First-principles data

V₂NbGa₂ (P4/mbm, tetragonal); PBEsol; heat of formation: -0.22 eV atom⁻¹
Sc₂Pt₈As (P4/mmm, tetragonal); SevenNet-l3i5 (machine-learned potential); heat of formation: -0.85 eV atom⁻¹
YPdAl₅ (P4/mmm, tetragonal); HSE06; heat of formation: -0.61 eV atom⁻¹
MgScHf (I4mm); WC; heat of formation: -0.01 eV atom⁻¹